cubic SnO$_2$ (#205), beryllium substitutional on tin, sublattice concentration 1/16 / DFT-PBEsol / computed widest gap near the Fermi level 0.765 eV / computed gap between filled and empty levels 0.000 eV [measured: undoped SnO2 (P42/mnm): band gap 3.6 eV (bulk)]
Co$_5$Cu$_2$Al$_7$ (#123), iridium substitutional on cobalt (site 2 of 3), 10% Ir-doped / DFT-PBEsol / lattice constant a 2.839 Å / lattice constant c 20.63 Å / mean distance from the doped site to its 8 nearest neighbours 2.517 Å / change in volume per atom 1.534 %
rhombohedral LaNiO$_3$, vanadium substitutional on nickel, 25% V-doped / DFT-r2SCAN / net spin moment of the cell 5 μB / largest spin moment on one atom 1.534 μB
(101)-oriented MoSi2-type Au$_2$Al surface (#139), thickness t = 15.6 Å / MS0 (remark: doubtful: it includes the strain energy of another functional's geometry) / surface energy 1.41 J/m²
MgLa$_2$Pd$_2$ (#127), neutral lanthanum vacancy defect, 30-atom simulation cell / SG4 / density of states within about 0.4 eV of the Fermi level 0.679 states/eV per atom
BeZnSi$_2$P$_4$ (#82) / vdW-DF2 / computed widest gap near the Fermi level 1.641 eV / computed gap between filled and empty levels 1.641 eV
Sc$_2$SnN, (11$\bar{2}$0)-oriented film, thickness ≈ 10 Å, indices referred to the ordered cell, Al substituted for the outermost Sc / DFT-r2SCAN / computed band gap 0.00 eV
ordered GaSe$_{0.5}$S$_{0.5}$ (#160), 2D sheet, 3-layer / SevenNet-l3i5+D3(BJ) (machine-learned potential) / cleavage energy 0.31 J/m²
NbGe (P213), (001) surface, 12.7 Å film / r2SCAN+SOC / surface energy 1.78 J/m²
Sr$_2$MnPt$_3$Si$_4$ (#115) / DFT-PBEsol / density of states within about 0.4 eV of the Fermi level 0.548 states/eV per atom / spin polarisation near the Fermi level -6.43 % / shear modulus (Hill average) 42.32 GPa / Young's modulus (Hill average) 111.0 GPa / elastic constant C11 153.2 GPa / elastic constant C12 35.70 GPa
Rb$_2$Se$_2$O$_7$ (#15), nitrogen substitutional on oxygen (site 1 of 4), sublattice concentration 1/28 / DSH / computed widest gap near the Fermi level 6.412 eV / computed gap between filled and empty levels 6.412 eV / net spin moment of the cell 1 μB / largest spin moment on one atom 0.757 μB
CrCo$_2$Zn$_2$ (#139), neutral hydrogen interstitial defect, 25-atom supercell, referenced to the pure elements / SevenNet-0 (machine-learned potential) / defect formation energy -0.20 eV
Sr$_2$PrSbO$_6$ (#14), rubidium substitutional on strontium, 25% Rb-doped / HLE16 (remark: doubtful) / computed widest gap near the Fermi level 0.345 eV
(010)-oriented K$_2$Se$_5$ surface (#12), thickness t = 12.4 Å / HSE12s / electron affinity 3.26 eV
CuNiO$_2$ (#12) / EV93 / density of states within about 0.4 eV of the Fermi level 0.454 states/eV per atom / spin polarisation near the Fermi level 90.82 % / largest spin moment on one atom 0.892 μB
Co$_2$PdNi$_3$ (#12) / EAM (force field) / shear modulus (Hill average) 62.46 GPa / Young's modulus (Hill average) 167.0 GPa / Poisson's ratio (Hill average) 0.337 / longitudinal speed of sound in a polycrystal 5.193 km/s / transverse speed of sound in a polycrystal 2.575 km/s / elastic Debye temperature 378.3 K
(0001)-oriented Ni$_3$Au$_2$In$_2$ surface (#166), thickness t = 20.0 Å / HSEsol / density of states within about 0.2 eV of the Fermi level 0.359 states/eV per atom
ordered In$_{0.75}$Al$_{0.25}$As (#42) / DFT-HSE06 / volume 26.9 Å³ per atom
GaAl$_3$As$_2$Sb$_2$ (#115), neutral antisite aluminum on the arsenic sublattice, 32-atom supercell, referenced to the pure elements / DFT (LDA) (remark: doubtful: it includes the strain energy of another functional's geometry) / defect formation energy 3.04 eV
(100)-oriented Ir$_2$PdSi$_2$ surface (#127), thickness t = 7.0 Å / SevenNet-0 (machine-learned potential) / surface energy 1.08 J/m²
Sr2IrNi3Sn4 (P-4m2), Pd substituting for Ni (4-fold site), 1 in 12 / DFT-PBEsol / density of states within about 0.4 eV of the Fermi level 0.594 states/eV per atom
BaAgCuAs2 (P4/nmm) / DFT-r2SCAN / density of states within about 0.4 eV of the Fermi level 0.382 states/eV per atom
cubic perovskite BaNbO$_3$, antimony substitutional on niobium, sublattice concentration 1/7 / PBEsol+DMFT / largest lasting moment of a d shell in the paramagnet 0.166 μB / largest instantaneous moment of a d shell 1.464 μB
Ca$_2$MnI$_6$ (#162), 2D sheet, 2-layer / r2SCAN+rVV10 / net moment 0.56 μB per atom